Simulation summary

triclinic C17H14ClN3O4S (space group P-1, #2) was studied in r2SCAN+rVV10, where its 2p-projected electron count per C site in the occupied bands equals 2.7, its C 2p-band center vs. VBM (occupied states) equals -4.95 eV, its 1s-projected electron count per H site in the occupied bands equals 0.7, its H 1s-band center vs. VBM (occupied states) equals -5.49 eV, its 2p-projected electron count per O site in the occupied bands equals 4.5 and its O 2p-band center vs. VBM (occupied states) equals -3.72 eV. Within DFT-r2SCAN, orthorhombic ScRuIn2 (space group Cmcm, #63) is found to have a 5p-projected electron count per In site in the occupied bands of 2.2 and a centroid of the occupied In 5p PDOS (EF = 0) of -3.11 eV. Within DFT-r2SCAN, tetragonal Sc2NiRh5B2 (space group P4/mbm, #127) is found to have a 3d-projected electron count per Sc site in the occupied bands of 1.7, a centroid of the occupied Sc 3d PDOS (EF = 0) of -2.89 eV, a 3d-projected electron count per Ni site in the occupied bands of 8.6, a centroid of the occupied Ni 3d PDOS (EF = 0) of -2.02 eV, a 4d-projected electron count per Rh site in the occupied bands of 8.3 and a centroid of the occupied Rh 4d PDOS (EF = 0) of -3.16 eV. Within r2SCAN+U, KMgUBr6 (space group P-31c) is found to have a 3p-projected electron count per K site in the occupied bands of 6.0, a K 3p-band center vs. VBM (occupied states) of -14.08 eV, a 6d-projected electron count per U site in the occupied bands of 1.7, a 5f-projected electron count per U site in the occupied bands of 3.2, a U 5f-band center vs. VBM (occupied states) of -0.06 eV and a 4p-projected electron count per Br site in the occupied bands of 5.5. Within DFT-r2SCAN, triclinic Bi4Cu3V2O14 (space group P-1, #2) is found to have a 3d-projected electron count per V site in the occupied bands of 3.0, a V 3d-band center vs. VBM (occupied states) of -4.04 eV, a 2p-projected electron count per O site in the occupied bands of 4.9 and an O 2p-band center vs. VBM (occupied states) of -3.33 eV. orthorhombic La2Au3Si3 (space group Pmmn, #59) was studied in DFT-r2SCAN, where its 3p-projected electron count per Si site in the occupied bands equals 3.1 and its centroid of the occupied Si 3p PDOS (EF = 0) equals -3.29 eV. monoclinic Hf3NiSi3 (space group C2/m, #12) was studied in DFT-r2SCAN, where its 5d-projected electron count per Hf site in the occupied bands equals 3.3, its centroid of the occupied Hf 5d PDOS (EF = 0) equals -2.64 eV, its 3d-projected electron count per Ni site in the occupied bands equals 8.9, its centroid of the occupied Ni 3d PDOS (EF = 0) equals -2.62 eV, its 3p-projected electron count per Si site in the occupied bands equals 3.0 and its centroid of the occupied Si 3p PDOS (EF = 0) equals -3.94 eV. monoclinic C10H8I4N2Pd (space group P2_1/c, #14) was studied in r2SCAN+rVV10, where its 2p-projected electron count per C site in the occupied bands equals 2.8, its C 2p-band center vs. VBM (occupied states) equals -5.57 eV, its 5p-projected electron count per I site in the occupied bands equals 5.1 and its I 5p-band center vs. VBM (occupied states) equals -1.51 eV. V12Au3Ge (space group Pmmm) was studied in DFT-r2SCAN, where its 4p-projected electron count per Ge site in the occupied bands equals 3.3 and its centroid of the occupied Ge 4p PDOS (EF = 0) equals -3.71 eV. Within DFT-r2SCAN, ScMnCoB2 (space group I-4m2) is found to have a 3d-projected electron count per Sc site in the occupied bands of 1.9, a centroid of the occupied Sc 3d PDOS (EF = 0) of -2.77 eV, a 3d-projected electron count per Mn site in the occupied bands of 5.7, a centroid of the occupied Mn 3d PDOS (EF = 0) of -2.63 eV, a 3d-projected electron count per Co site in the occupied bands of 7.7 and a centroid of the occupied Co 3d PDOS (EF = 0) of -2.59 eV. Cs3Hg2CdF9 (space group P-3m1) was studied in DFT-r2SCAN, where its 5p-projected electron count per Cs site in the occupied bands equals 6.0, its Cs 5p-band center vs. VBM (occupied states) equals -5.89 eV, its 5d-projected electron count per Hg site in the occupied bands equals 9.9, its Hg 5d-band center vs. VBM (occupied states) equals -4.21 eV, its 4d-projected electron count per Cd site in the occupied bands equals 9.9 and its Cd 4d-band center vs. VBM (occupied states) equals -5.82 eV. Within r2SCAN+U, monoclinic Cr2(PO4)I (space group P2_1/c, #14) is found to have a 5p-projected electron count per I site in the occupied bands of 5.5 and an I 5p-band center vs. VBM (occupied states) of -2.44 eV. Within DFT-r2SCAN, orthorhombic Y4Ni3Al (space group Pmm2, #25) is found to have a 4d-projected electron count per Y site in the occupied bands of 2.1, a centroid of the occupied Y 4d PDOS (EF = 0) of -1.85 eV, a 3d-projected electron count per Ni site in the occupied bands of 8.9, a centroid of the occupied Ni 3d PDOS (EF = 0) of -1.82 eV, a 3p-projected electron count per Al site in the occupied bands of 2.4 and a centroid of the occupied Al 3p PDOS (EF = 0) of -1.99 eV. monoclinic Bi6TiO8(PO4)2 (space group C2, #5) was studied in DFT-r2SCAN, where its 3p-projected electron count per P site in the occupied bands equals 1.1, its P 3p-band center vs. VBM (occupied states) equals -5.13 eV, its 2p-projected electron count per O site in the occupied bands equals 5.0 and its O 2p-band center vs. VBM (occupied states) equals -2.60 eV. Within r2SCAN+rVV10, monoclinic LiLaIn2Br6 (space group P2_1/c, #14) is found to have a 4p-projected electron count per Br site in the occupied bands of 5.4 and a Br 4p-band center vs. VBM (occupied states) of -2.24 eV. C12H12Cl4N2Pd (space group P-1) was studied in r2SCAN+rVV10, where its 2p-projected electron count per C site in the occupied bands equals 2.6, its C 2p-band center vs. VBM (occupied states) equals -5.41 eV, its 3p-projected electron count per Cl site in the occupied bands equals 5.5 and its Cl 3p-band center vs. VBM (occupied states) equals -2.05 eV. rhombohedral MgGeP (space group R-3m, #166) was studied in DFT-r2SCAN, where its 4s-projected electron count per Ge site in the occupied bands equals 1.4, its centroid of the occupied Ge 4s PDOS (EF = 0) equals -9.21 eV, its 4p-projected electron count per Ge site in the occupied bands equals 2.5, its 3p-projected electron count per P site in the occupied bands equals 4.6 and its centroid of the occupied P 3p PDOS (EF = 0) equals -2.69 eV. tetragonal In2MoO6 (space group P4_2/mnm, #136) was studied in DFT-r2SCAN, where its 5s-projected electron count per In site in the occupied bands equals 0.5, its In 5s-band center vs. VBM (occupied states) equals -5.23 eV, its 5p-projected electron count per In site in the occupied bands equals 0.6, its In 5p-band center vs. VBM (occupied states) equals -3.59 eV, its 4d-projected electron count per Mo site in the occupied bands equals 3.2 and its Mo 4d-band center vs. VBM (occupied states) equals -4.44 eV. monoclinic C10H11N3O2S (space group Cc, #9) was studied in r2SCAN+rVV10, where its 2p-projected electron count per C site in the occupied bands equals 2.7, its C 2p-band center vs. VBM (occupied states) equals -5.41 eV, its 1s-projected electron count per H site in the occupied bands equals 0.6, its H 1s-band center vs. VBM (occupied states) equals -6.20 eV, its 2p-projected electron count per O site in the occupied bands equals 4.7 and its O 2p-band center vs. VBM (occupied states) equals -3.65 eV. Within DFT-r2SCAN, tetragonal LaYGa2 (space group P4/mmm, #123) is found to have a 5d-projected electron count per La site in the occupied bands of 2.2, a centroid of the occupied La 5d PDOS (EF = 0) of -1.91 eV, a 4f-projected electron count per La site in the occupied bands of 0.2, a centroid of the occupied La 4f PDOS (EF = 0) of -1.04 eV, a 4d-projected electron count per Y site in the occupied bands of 2.1 and a centroid of the occupied Y 4d PDOS (EF = 0) of -2.20 eV. Within r2SCAN+U, cubic double perovskite Sr2CrSbO6 is found to have a 3d-projected electron count per Cr site in the occupied bands of 4.1, a Cr 3d-band center vs. VBM (occupied states) of -2.47 eV, a 5s-projected electron count per Sb site in the occupied bands of 0.6, a Sb 5s-band center vs. VBM (occupied states) of -8.88 eV, a 5p-projected electron count per Sb site in the occupied bands of 1.0 and a Sb 5p-band center vs. VBM (occupied states) of -5.71 eV. Ba2Zn3In5 (space group Ibam) was studied in DFT-r2SCAN, where its 5p-projected electron count per In site in the occupied bands equals 2.7 and its centroid of the occupied In 5p PDOS (EF = 0) equals -2.41 eV. monoclinic BaCoWO6 (space group C2, #5) was studied in r2SCAN+U, where its 2p-projected electron count per O site in the occupied bands equals 4.9 and its O 2p-band center vs. VBM (occupied states) equals -2.39 eV. Within DFT-r2SCAN, Sc2MgAu (space group P4/mmm) is found to have a 3d-projected electron count per Sc site in the occupied bands of 2.0, a centroid of the occupied Sc 3d PDOS (EF = 0) of -1.64 eV, a 5d-projected electron count per Au site in the occupied bands of 9.6 and a centroid of the occupied Au 5d PDOS (EF = 0) of -5.07 eV. Within DFT-r2SCAN, monoclinic Gd3Bi2O8 (space group Cm, #8) is found to have a 6p-projected electron count per Bi site in the occupied bands of 1.3, a Bi 6p-band center vs. VBM (occupied states) of -4.53 eV, a 2p-projected electron count per O site in the occupied bands of 4.9 and an O 2p-band center vs. VBM (occupied states) of -2.95 eV. Within DFT-r2SCAN, orthorhombic Zr2Pt3Si4 (space group Cmce, #64) is found to have a 4d-projected electron count per Zr site in the occupied bands of 3.3, a centroid of the occupied Zr 4d PDOS (EF = 0) of -2.85 eV, a 5d-projected electron count per Pt site in the occupied bands of 8.9, a centroid of the occupied Pt 5d PDOS (EF = 0) of -5.19 eV, a 3p-projected electron count per Si site in the occupied bands of 2.9 and a centroid of the occupied Si 3p PDOS (EF = 0) of -4.89 eV. Within DFT-r2SCAN, monoclinic Zr4Ni (space group C2/m, #12) is found to have a 4d-projected electron count per Zr site in the occupied bands of 3.1, a centroid of the occupied Zr 4d PDOS (EF = 0) of -1.61 eV, a 3d-projected electron count per Ni site in the occupied bands of 8.8 and a centroid of the occupied Ni 3d PDOS (EF = 0) of -2.23 eV. tetragonal FeCoZnGe (space group I-4m2, #119) was studied in DFT-r2SCAN, where its 4s-projected electron count per Ge site in the occupied bands equals 1.5, its centroid of the occupied Ge 4s PDOS (EF = 0) equals -10.22 eV, its 4p-projected electron count per Ge site in the occupied bands equals 3.4 and its centroid of the occupied Ge 4p PDOS (EF = 0) equals -4.88 eV. Within r2SCAN+rVV10, CuNiMnTe3 (space group P21/m) is found to have a 5s-projected electron count per Te site in the occupied bands of 1.9, a centroid of the occupied Te 5s PDOS (EF = 0) of -11.49 eV, a 5p-projected electron count per Te site in the occupied bands of 4.4 and a centroid of the occupied Te 5p PDOS (EF = 0) of -3.15 eV. monoclinic RbPaBr5 (space group C2/c, #15) was studied in r2SCAN+rVV10, where its 4p-projected electron count per Rb site in the occupied bands equals 6.0, its Rb 4p-band center vs. VBM (occupied states) equals -11.27 eV, its 6d-projected electron count per Pa site in the occupied bands equals 2.2, its 5f-projected electron count per Pa site in the occupied bands equals 1.9, its Pa 5f-band center vs. VBM (occupied states) equals -1.24 eV and its 4p-projected electron count per Br site in the occupied bands equals 5.3. La2RhAgIn (space group P21/m) was studied in DFT-r2SCAN, where its 4d-projected electron count per Ag site in the occupied bands equals 9.7, its centroid of the occupied Ag 4d PDOS (EF = 0) equals -5.13 eV, its 5s-projected electron count per In site in the occupied bands equals 1.2, its centroid of the occupied In 5s PDOS (EF = 0) equals -5.65 eV, its 5p-projected electron count per In site in the occupied bands equals 2.2 and its centroid of the occupied In 5p PDOS (EF = 0) equals -2.36 eV. Within r2SCAN+rVV10, orthorhombic Ga2S3 (space group Cmc2_1, #36) is found to have a 4s-projected electron count per Ga site in the occupied bands of 0.9, a Ga 4s-band center vs. VBM (occupied states) of -7.00 eV, a 4p-projected electron count per Ga site in the occupied bands of 1.7, a 3p-projected electron count per S site in the occupied bands of 4.5 and a S 3p-band center vs. VBM (occupied states) of -2.31 eV.